Calculated properties

According to ωB97M-V/SMD//B3LYP-D4, the aqueous cleavage of the Hf-O bond of Hf(OH)3-OAl(OH)2(H2O) (a cluster model of doped or mixed HfO2) by HF with H3O⁺ (3 further explicit waters, etchant at 1 mol/L, its parts already together, a path on which the metal first binds the new group) (remark: this method missed its lab check; includes the metal's uptake of water; the metal may hold too few waters; forms with a further bridge, which can be much lower, were left out) has a Gibbs energy of the reactant complex relative to the separated reactants (25 °C) of -127.9 kJ/mol and a Gibbs energy of the first transition state relative to the separated reactants (Hf-F forms, 25 °C) of -81.8 kJ/mol.
According to HSE06 hybrid DFT, (V_N + O) near the interface of polar-oriented GaN with overlying Si3N4 (1.4 Å into the GaN from its (0001) gallium-face interface with Si3N4 (interface 1)) (remark: one site in one model) has a net spin moment (charge state -1) of 0.00 μB, a length of the O atom's shortest bond, to Ga (charge state -1) of 1.860 Å and an intrinsic atomic orbital (IAO) charge of the O atom (charge state -1) of -0.75 e.
At the r2SCAN meta-GGA level, a Ga atom (bonded to 5 O; 3.35 Å from the defect) at an O vacancy holding one H (charge -1; as H on metal; the missing O was bonded to 1 Ga and 3 Zn; nearest metals Zn at 1.7 Å, Zn at 1.9 Å, Ga at 2.2 Å, Zn at 2.6 Å and Ga at 3.2 Å) in amorphous GaZnO_x (Ga/Zn = 1/1) (remark: such values missed their lab check; a learned potential made the glass; metals trap two of the electrons; the sign means little, as η is near 1) shows a quadrupole coupling C_Q of ⁷¹Ga of 8.0 MHz and a field-gradient asymmetry η of 0.99.
According to r²SCAN ΔSCF, the strontium–vacancy complex (Sr_{La}–Vac_{O}) in hexagonal La2O3 (P-3m1) (charge -1, on the O site with 6 La at 2.73 Å, atom: O with 3 La at 2.33 to 2.40 Å and 1 Sr at 2.45 Å, 2.4 Å from the defect) (remark: such values missed their lab check) has a core-level O 1s binding-energy shift (relative to the same site in the perfect crystal) of -0.33 eV, a core-level O 1s binding-energy shift (relative to the mean over O's sites in the perfect crystal) of -0.20 eV, an initial-state part of the O 1s shift (relative to the same site in the perfect crystal) of -0.29 eV and a final-state (screening) part of the O 1s shift (relative to the same site in the perfect crystal) of -0.04 eV.
At the r²SCAN+rVV10//rev-vdW-DF2 level, Si2H6* → SiH3SiH2* + H* on I-precovered, Si-terminated Mo3Si(110) (5.9 I/nm²) (A = 1.35 nm²) (remark: the same calculation in rev-vdW-DF2 missed its lab check on clean surfaces' barriers; getting through the layer probably has a higher barrier; it binds differently on the clean surface) shows an energy of the transition state less that on the clean surface, both relative to the gas of 1.58 eV.
According to HSEsol, the aluminum–phosphorus complex (Al_{Si}–P_{Si}) in sinoite (Si2N2O) (most favourable atomic arrangement for each defect charge) (remark: not checked against measurements) has a lowest principal value of the elastic dipole (positive if it expands the crystal) (charge 0) of 0.2 eV, a middle principal value of the elastic dipole (positive if it expands the crystal) (charge 0) of 1.1 eV and a highest principal value of the elastic dipole (positive if it expands the crystal) (charge 0) of 3.0 eV.
According to r²SCAN+rVV10 on rescaled rev-vdW-DF2 geometries, interstitial Si in the subsurface of Al-terminated Al3Ti(110) (1.4 Si/nm², most stable site at a depth of 2.15–5 Å) (remark: the same calculation in rev-vdW-DF2 missed its lab check on pure metals; metastable, as a structure with a displaced host atom lies over 1 eV lower) has an absorption energy (Si taken from solid Si, negative if exothermic) of 1.41 eV.
According to DD-PBE0 on HSE06 geometries, aluminum incorporated on the yttrium sublattice in C-type Y2O3 (charge +1, spin 1/2, on the Y site with 6 O at a mean 2.28 Å, about C1 symmetry, nucleus: O with 4 Y at 2.23 to 2.36 Å, 2.76 Å from the atom with the most spin) has an isotropic ¹⁷O hyperfine coupling a of -13.3 MHz, an axial ¹⁷O hyperfine coupling b (A∥ = a + 2b) of -10.8 MHz, a quadrupole coupling eQVzz/h of ¹⁷O of 1.00 MHz and a net spin on the atom (in its Voronoi cell) of 0.060 electrons.
According to r2SCAN meta-GGA, iron diffusion by exchange with a vacancy in VN (P-6m2) (on the N sublattice, in a pair with one N vacancy) has a Bader charge of Fe (in the lowest state) of -0.95 e, a magnetic moment of Fe (in the lowest state) of 0.21 μB, a relaxation volume (in the lowest state) of 8.8 Å³, a shortest Fe-N distance (in the lowest state) of 1.96 Å and a shortest Fe-V distance (in the lowest state) of 2.04 Å.
At the HSE06 hybrid DFT level, the gallium–vacancy complex (Ga_{Mg}–Vac_{O}) in MgO (charge 0, spin 1/2, about C4v symmetry, nucleus: Mg with 5 O at 2.06 to 2.11 Å, 4.03 Å from the atom with the most spin) shows a quadrupole coupling eQVzz/h of ²⁵Mg of 0.12 MHz, a net spin on the atom (in its Voronoi cell) of 0.183 electrons, a net s spin on the atom (in its PAW sphere) of 0.018 electrons, a net p spin on the atom (in its PAW sphere) of 0.015 electrons and a net d spin on the atom (in its PAW sphere) of 0.004 electrons.
At the r2SCAN meta-GGA level, an ordered alloy with Sc on 1 of 16 Cu sites in Cu (Fm-3m) (Cu15Sc (neutral, Im-3m), loaded in tension along [110] with the transverse and shear stresses relaxed) shows a distance between the Cu-Cu neighbours that the load stretches most (at 0% tensile strain) of 2.513 Å, a distance between the Cu-Cu neighbours that the load stretches most (at 1% tensile strain) of 2.543 Å, a distance between the Cu-Cu neighbours that the load stretches most (at 2.5% tensile strain) of 2.591 Å, a distance between the Cu-Cu neighbours that the load stretches most (at 3.8% tensile strain) of 2.631 Å, a distance between the Cu-Cu neighbours that the load stretches most (at 4.4% tensile strain) of 2.652 Å and a distance between the Cu-Cu neighbours that the load stretches most (at 5% tensile strain) of 2.673 Å.
According to harmonic transition-state theory on RPBE//rev-vdW-DF2, the reaction MoCp(CO)2* → Mo(CO)2* + (Cp)* on Mo(110) precovered with 11.4 O per nm² (A = 1.75 nm²) (remark: the layer rearranges into a higher form than its reference, and a lower one may exist; the layer has a lower arrangement that the search missed; the barrier may be far too high, as the path may not begin at the reactant's lowest pose; the surface itself rearranges; the saddle is mainly another motion than the bond's breaking) has a log10 of the backward rate constant in s⁻¹ (300 °C, per site at unit coverages) of 6.0.
At the ωB97M-V/SMD//B3LYP-D4 level, H3O⁺-mediated Si–N hydrolysis in the SiN_x cluster model Si(OH)3-NHSiH3 in aqueous acid (associative attack at 1 molar etchant, with 2 more water molecules included explicitly) (remark: this method missed its lab check) shows an electronic energy of the reactant complex relative to the separated reactants of -49.3 kJ/mol, an electronic energy of the first transition state relative to the separated reactants (Si-O forms) of -38.9 kJ/mol, an electronic energy of the intermediate relative to the separated reactants (adduct) of -58.9 kJ/mol, an electronic energy of the second transition state relative to the separated reactants (Si-N breaks and H transfer) of -28.6 kJ/mol and an electronic energy of the product complex relative to the separated reactants of -107.1 kJ/mol.
At the harmonic transition-state theory on r²SCAN+rVV10//rev-vdW-DF2 level, SiH3Cl* → SiH2Cl* + H* on Cl-precovered Ni/Si-terminated NiSi(111) (6.9 Cl/nm²) (A = 1.16 nm²) (remark: the same calculation in rev-vdW-DF2 missed its lab check on clean surfaces' barriers) shows a log10 of the forward rate constant in s⁻¹ (200 °C) of 6.2, a log10 of the forward rate constant in s⁻¹ (300 °C) of 7.1 and a log10 of the forward rate constant in s⁻¹ (400 °C) of 7.7.
At the r2SCAN meta-GGA level, an O atom (bonded to 3 In; 2.81 Å from the defect) at an O vacancy holding one H (charge +1; as H on metal; the missing O was bonded to 1 In, 2 Ga and 1 Zn; nearest metals Ga at 1.8 Å, Zn at 1.8 Å, In at 2.2 Å, Ga at 2.9 Å and In at 3.7 Å) in amorphous In-Ga-Zn oxide (In:Ga:Zn = 2:1:1) (remark: not checked against measurements; a learned potential made the glass; without the cell's charged background, about 0.2 eV higher per unit of positive charge; with the core hole its sign may differ) shows an initial-state O 1s binding-energy shift (relative to its element's mean in the defect-free film) of -0.07 eV and an initial-state O 1s binding-energy shift (relative to the same atom without the defect) of 0.03 eV.
According to r2SCAN meta-GGA, the beryllium–nitrogen complex (Be_{In}–N_{P}) in InP (charge +2, Cs symmetry, local vibrational mode: the 5th highest of 9 found about its light atoms) has a harmonic wavenumber of 365 cm-1 and a harmonic wavenumber (¹⁵N in place of ¹⁴N at the defect's N) of 363 cm-1.
According to ωB97X-D3(BJ), the gas-phase ligand exchange NiH(tmeda)Cl + SiH4 → NiH2(tmeda) + SiH3Cl (tmeda: tetramethylethylenediamine) (remark: a ground state's spin is unsure) has an activation entropy at 298 K and 1 bar (from separated reactants, singlet path) of -177.6 J/(mol K) and a zero-point contribution to the activation enthalpy (from separated reactants, singlet path) of 13.0 kJ/mol.
According to HSE06-D3(BJ)//r²SCAN+rVV10 with a CCSD(T) cluster correction, the reaction N-H* + N-Ga(NH2)2* → (N)2Ga(NH2)* + NH3 (condensation; following N-H* + GaMe3 → N-GaMe2* + CH4 and then N-GaMe2* + NH3 → N-GaMe(NH2)* + CH4 and then N-GaMe(NH2)* + NH3 → N-Ga(NH2)2* + CH4; the grafted Ga is bonded to one N and one NH2 of the surface) on β-Si3N4(0001) surface with 6.0 NH2/nm² and 6.0 NH/nm² (simulation cell of area 1.50 nm²) (remark: not checked against measurements; a higher saddle may lie on the way; the path ends above the lowest product, and the step's own rise may be far lower; the saddle covers only part of the step) has an overall barrier (largest rise from any state to a later one, desorption included) of 1.00 eV.
According to r²SCAN molecular dynamics, a recoiling O atom in InGaZnO4 (layered, Ga/Zn-ordered structure, axes b < a < c, bonded to 2 Ga and 2 Zn, 182-atom cell at 0 K, kicked about 3° off [-100], 58° from pointing at a bonded neighbour, on a line that passes 0.5 Å from the Ga atom 3.9 Å ahead, one trajectory after a recoil of 24.8 eV) (remark: may be off, as a trajectory didn't conserve energy well) has a potential energy over the perfect crystal's (at 27.81 fs) of 10.47 eV, a potential energy over the perfect crystal's (at 41.12 fs) of 12.16 eV, a potential energy over the perfect crystal's (at 62.54 fs) of 14.51 eV, a potential energy over the perfect crystal's (at 94.19 fs) of 16.88 eV, a potential energy over the perfect crystal's (at 138.45 fs) of 15.03 eV and a potential energy over the perfect crystal's (at 207.8 fs) of 15.19 eV.
At the HSE06 on r²SCAN geometries level, a Ga atom (bonded to 4 O; 3.27 Å from the defect) at interstitial H (charge -1; as H on metal; nearest metals In at 1.8 Å, In at 1.9 Å, Zn at 3.0 Å, In at 3.2 Å and Ga at 3.2 Å) in amorphous mixed oxide of indium, gallium and zinc in the atomic proportions 3:2:1 (remark: such values missed their lab check; a learned potential made the glass; usually not the lowest form at this charge; includes a lasting rearrangement of the glass) shows a quadrupole coupling C_Q of ⁷¹Ga of 22.0 MHz.
At the DD-PBE0 on HSE06 geometries level, Ge on Si's site next to Te on Si's site in diamond cubic Si (Fd-3m) (charge +1, spin 1/2, about C3v symmetry, nucleus: Si with 4 Si at 2.35 to 2.36 Å, 8.17 Å from the atom with the most spin, mean of 6 alike) (remark: probably depends on the cell's size; sensitive to the k-mesh) shows a net spin on the atom (in its Voronoi cell) of 0.005 electrons.
At the r2SCAN meta-GGA level, the boron–vacancy complex (B_{Ga}–Vac_{Ga}) in GaN (charge -1, C1 symmetry, local vibrational mode: the 4th highest of 6 found about its light atoms, in a phonon gap) (remark: its lab check passed, but had no case like this) shows a harmonic wavenumber of 455 cm-1 and a harmonic wavenumber (¹⁰B in place of ¹¹B at the defect's B) of 460 cm-1.
According to rev-vdW-DF2, the reaction Ti(N(CH3)2)2Cl2* → Ti(N(CH3)2)2Cl* + Cl* on Si-terminated C49-TiSi2(021) (axes a < c < b) (remark: this method puts whole depositions too far uphill) has a reaction energy (each species adsorbed separately) of -0.40 eV.
According to RPBE on r²SCAN geometries, dissolved La in Hf (P63/mmc) (remark: the same calculation in r2SCAN missed its lab check on differences between solutes) has an equilibrium activation energy of diffusion by vacancies, from its most stable site of 2.89 eV.